Computed values

In1 Se4 Y5 (I4/m, no. 87) by r2SCAN+rVV10 (remark: metallic, and in good metals electrons carry most of the heat) → bulk over shear modulus 1.69, longitudinal sound speed 4.80 km/s, transverse sound speed 2.76 km/s, mean sound speed 3.06 km/s, Debye temperature 312 K, minimum lattice thermal conductivity 0.67 W/(m K)
Co1 Fe1 Si2 Y2 (P4̄m2, no. 115) by r2SCAN meta-GGA → formation energy -0.63 eV/atom
B1 Ba3 O3 P1 (P6₃/mmc, no. 194) by r2SCAN + SOC → r2SCAN gap with the coupling 1.76 eV
NaMn2CrF8 (Cmmm) by r2SCAN+U → electrons per atom (filled shells, Mn 3d) 5.1, band centre from the valence band top (filled shells, Mn 3d) -1.94 eV, electrons per atom (filled shells, Cr 3d) 3.8, band centre from the valence band top (filled shells, Cr 3d) -3.02 eV, electrons per atom (filled shells, F 2p) 5.7, band centre from the valence band top (filled shells, F 2p) -4.56 eV
PdSeS (C2/m) by r2SCAN meta-GGA → mean Bader basin volume (Pd) 18.2 Å³, mean Bader basin volume (Se) 23.1 Å³, mean Bader basin volume (S) 20.4 Å³
Eu1 F5 Y1 (C2/c, no. 15) by r2SCAN meta-GGA → mean electron effective mass 0.96 m_e
UPtGe (Pnma) by r2SCAN meta-GGA → net magnetic moment 0.00 μB/atom
Ra(H2PO2)2 (Ccce) by r2SCAN+rVV10 → mean electron effective mass 0.65 m_e